Simulation summary

In₃GaPSb₂As [Pmm2, No. 25], -1% strain applied along the [001] axis by GGA-PBEsol -> lattice constant a 4.347 Å, lattice constant b 8.756 Å, lattice constant c 6.097 Å, density 5.464 g/cm³, mean distance to the nearest neighbour 2.576 Å, shortest distance from Ga to its first shell of neighbours 2.538 Å
K2SbNbO6 [Pmm2], -1% biaxial strain in the (100) plane by GGA-PBEsol -> energy relative to the unstrained cell 3.042 meV/atom, mean in-plane stress, positive in tension -3.908 GPa
Sc₂O₃ [R3̄, No. 148] by r2SCAN meta-GGA -> energy relative to the Pna21 structure 1.37 meV/atom
HgZnSe₂ [P3m1, No. 156], strained +4.5% in shear between [112̄0] and [11̄00] by MACE-MPA-0+D3(BJ) (machine-learned potential) (remark: without LO-TO splitting) -> highest zone-center phonon frequency 202 cm⁻¹
SrBaPb₂S₆ [I4̄2m, No. 121], pressure: 3 GPa by GGA-PBEsol -> volume 26.2 Å³ per atom
half-Heusler CoMnSb by r2SCAN meta-GGA (remark: doubtful) -> net magnetic moment 1.04 μB per atom [measured: saturation moment per atom 1.4 μB (C1b)]
Ge₂SSe [P2₁/m, No. 11], +0.75% strain applied along the [010] axis by rev-vdW-DF2 -> longest distance from Se to its first shell of neighbours 2.594 Å, mean transverse strain -0.339 %
K₂WCl₆ [Fm3̄m, No. 225], pressure: 1 GPa by GGA-PBE -> density of states at the Fermi level 1.374 states/eV per atom
SnSi₅ [P3m1, No. 156], strained +2.4% in shear between [0001] and [112̄0] by GFN1-xTB (tight binding) -> lowest optical phonon at the zone centre (negative if imaginary) 51.04 cm⁻¹
hocartite (Ag₂FeSnS₄) by GGA-PBEsol -> net magnetic moment 0.50 μB per atom
pseudocubic CdIn₂Se₄, (001) in-plane biaxial strain of +1% by GGA-PBEsol -> mean electron effective mass 0.11 electron masses [measured: unstrained CdIn2Se4 (α, P-42m): electron mass 0.15 m_e (300 K, thermoelectric power)]
zincblende GaSb [F4̄3m, No. 216] by GGA-PBE -> volume 30.3 Å³ per atom
SnSiO₄ [Cc, No. 9] by GGA-PBE (remark: without LO-TO splitting) -> highest zone-center phonon frequency 1085 cm⁻¹
Ba₃SrV₂O₉ [P6₃/mmc, No. 194] by PBE+U -> formation energy -2.96 eV per atom
PtCoB₂ [Pmn2₁, No. 31] by DFT-LDA -> computed band gap 0.00 eV
SrPbTi2O6 [Fm-3m] by GGA-PBEsol -> shear modulus (Hill average) 107.4 GPa, Young's modulus (Hill average) 270.8 GPa, elastic constant C11 331.8 GPa, elastic constant C12 116.5 GPa, elastic constant C44 107.3 GPa
Ni₃Fe [Pmmn, No. 59] by EAM (force field) -> energy relative to the Pm-3m structure 77.01 meV/atom
CuBiTe₂ [P3m1, No. 156] by GGA-PBEsol -> density of states within about 0.2 eV of the Fermi level 0.406 states/eV per atom, mean Fermi velocity 4.109 10⁵ m/s
beta-tin Ge [I4₁/amd, No. 141] by GGA-PBEsol -> density 6.577 g/cm³, mean distance to the nearest neighbour 2.652 Å, lattice constant a 5.115 Å, lattice constant c 2.804 Å, mean distance from the Ge site to its 6 nearest neighbours 2.702 Å [measured: Ge (cubic, Fd-3m): density 5.323 g/cm³ (298 K)]
Ag3Cu3In2 [Pm] by PET-OMAD-S (machine-learned potential) -> volume 15.7 Å³ per atom
CrZn2Te3 [Imm2] by MACE-MPA-0 (machine-learned potential) -> volume 30.6 Å³ per atom
Nb₄S₇Se [Cm, No. 8] by r2SCAN+rVV10 (remark: doubtful: it includes the strain energy of another functional's geometry) -> formation energy -1.23 eV per atom
HfZrO₄ [Cmmm, No. 65] by PW91 -> formation energy -3.55 eV per atom
AgIn [C2/m, No. 12], (001) in-plane biaxial strain of +1.5% by r2SCAN meta-GGA -> density of states within about 0.2 eV of the Fermi level 0.307 states/eV per atom, mean Fermi velocity 12.31 10⁵ m/s, mean in-plane stress, positive in tension 1.267 GPa
Mn2FeNbO6 [R3] by r2SCAN meta-GGA -> largest spin moment on one atom 4.490 μB
WMoS₄ [R3m, No. 160], (0001) in-plane biaxial strain of +1.2% by PBE+D3(BJ) -> mean electron effective mass 0.65 electron masses
MoGeSi [I4mm], +3% biaxial strain in the (001) plane by PET-OMAD-S (machine-learned potential) -> energy relative to the unstrained cell 29.78 meV/atom, mean in-plane stress, positive in tension 10.81 GPa
InGaP2 [Cm], -1% biaxial strain in the (001) plane by GGA-PBEsol -> longest distance from In to its first shell of neighbours 2.561 Å, strain normal to the (001) plane 0.823 %
Zr2Rh [I4/mcm], -1.5% biaxial strain in the (001) plane by DFT-LDA -> density of states within about 0.2 eV of the Fermi level 1.268 states/eV per atom
ScGaN₂ [Pna2₁, No. 33] by GGA-PBE (remark: doubtful: it includes the strain energy of another functional's geometry) -> formation energy -0.97 eV per atom
GeZnO2 [P21/m] by rVV10 -> formation energy -1.25 eV per atom
Ga₃P₂As [Imm2, No. 44] by r2SCAN+D3(BJ) (remark: doubtful) -> mean electron effective mass 0.31 electron masses